DFT results

compound & space group & case & theory & remark & result \\
\hline
ZnPo & P63mc & - & GAM & - & K$_{0}$ 28 GPa \\
ScRe$_{5}$ & C2/m & - & HISS & - & theoretical VBM–CBM gap 0.00 eV \\
BeMg$_{3}$S$_{2}$Se$_{2}$ & R3m & -1.5% (10-10) biaxial strain & HSE06 hybrid DFT & - & atomic volume 22.0 Å³ per atom \\
SrPtO$_{3}$ & P6$_{3}$22 & - & DFT (PBEsol) & - & ε$_{s}$ 9.5 \\
YIn$_{2}$Ga$_{2}$N$_{5}$ & Immm & - & SevenNet-0 (machine-learned potential) & - & lowest optical phonon frequency at Γ (imaginary shown as negative) -247.1 cm⁻¹ \\
C4H8N3O4P & P1 & - & PBEsol+D3(BJ) & doubtful & effective mass of electrons 5.02 m0 \\
WMn$_{2}$Zn & P4/mmm & - & r2SCAN meta-GGA & doubtful & Voigt–Reuss–Hill shear modulus 72.48 GPa; Hill-averaged Young's modulus 180.0 GPa; elastic constant C$_{11}$ 178.4 GPa; elastic constant C$_{12}$ 90.83 GPa; elastic constant C$_{13}$ 82.00 GPa; elastic constant C$_{33}$ 178.3 GPa \\
Ti2FeN & P63/mmc & - & TM & doubtful & heat of formation -0.91 eV/atom \\
WRu$_{3}$ & Imm2 & - & DFT-LDA & - & DOS near E$_{F}$ (about ±0.2 eV) 0.827 states/eV per atom; avg. Fermi velocity v$_{F}$ 4.794 10⁵ m/s \\
IrNi$_{3}$Ag$_{6}$Al$_{2}$ & P3m1 & - & r2SCAN meta-GGA & - & ρ 9.979 g/cc; average nearest-neighbour interatomic distance 2.578 Å; unit cell dimension a 4.318 Å; c 11.02 Å; average distance from the Ag site to its first coordination shell 2.855 Å \\
YLuAl2O6 & P-3m1 & -1% uniaxial strain along [1-100] & TASK & - & effective mass of electrons 0.44 m0 \\
V$_{2}$Se$_{3}$ & C2/m & uniaxial strain ε = -1.6% along [010] & rVV10 & - & strain energy 2.581 meV per atom; σ (uniaxial, tension positive) -2.569 GPa \\